{"compound": "triclinic CuWO4", "method": "r²SCAN+U", "G-modulus [GPa]": 58, "Young modulus [GPa]": 151}
{"compound": "Hf2Ni2Rh4B", "space_group": "I4/mmm", "method": "r2SCAN", "G-modulus [GPa]": 95, "Young modulus [GPa]": 250}
{"compound": "Pt3Si", "space_group": "C2/m", "method": "r2SCAN", "G-modulus [GPa]": 63, "Young modulus [GPa]": 173}
{"compound": "ThAu2Si2", "space_group": "I4/mmm", "method": "r2SCAN", "G-modulus [GPa]": 53, "Young modulus [GPa]": 140}
{"compound": "CeHf3O8", "space_group": "P1", "method": "r2SCAN", "G-modulus [GPa]": 97, "Young modulus [GPa]": 251}
{"compound": "Y3Ag", "space_group": "Pnma", "method": "r²SCAN+rVV10", "G-modulus [GPa]": 23, "Young modulus [GPa]": 60}
{"compound": "Ti2Ga3", "space_group": "P4/m", "method": "r2SCAN", "G-modulus [GPa]": 80, "Young modulus [GPa]": 196}
{"compound": "Fe2P2O7", "space_group": "P21/c", "method": "r²SCAN+U", "G-modulus [GPa]": 53, "Young modulus [GPa]": 136}
{"compound": "delafossite CuRhO2", "space_group": "R-3m", "method": "r²SCAN+U+rVV10", "G-modulus [GPa]": 45, "Young modulus [GPa]": 124}
{"compound": "Li2LaNb2O7", "space_group": "I4/mmm", "method": "r2SCAN", "G-modulus [GPa]": 69, "Young modulus [GPa]": 171}
{"compound": "Y3InO6", "space_group": "Ia-3", "method": "r2SCAN", "G-modulus [GPa]": 60, "Young modulus [GPa]": 159}
{"compound": "Pr6Ni2N", "space_group": "C2/m", "method": "r2SCAN", "G-modulus [GPa]": 19, "Young modulus [GPa]": 50}